C in Fd-3m, vacancy of C next to interstitial H, charge 0, spin 3/2, about C3v symmetry, nucleus: C with 4 C at 1.53 to 1.55 Å, 2.39 Å from the atom with the most spin, mean of 9 alike
functional: DFT-HSE06
remark: a state with opposed spins is lower; not HSE06's ground state
¹³C Fermi contact term a: 12.0 MHz
b(¹³C) (where A∥ = a + 2b): 1.91 MHz
site spin magnetisation (Voronoi-cell integration): 0.043 electrons
N_s↑ − N_s↓ in the atom's PAW sphere: 0.006 electrons
p-projected spin magnetization within the atom's PAW sphere: 0.027 electrons

4H-SiC, Zn-on-Si substitution (Zn_Si), 4H polytype, charge +1, spin 3/2, on the hexagonal site of Si, about C3v symmetry, nucleus: C with 4 Si at 1.88 to 1.89 Å, 2.95 Å from the atom with the most spin, mean of 6 alike
functional: r2SCAN on HSE06 geometries
remark: in a test radical the isotropic part was over 25% off the all-electron value
¹³C Fermi contact term a: 4.43 MHz
b(¹³C) (where A∥ = a + 2b): 2.21 MHz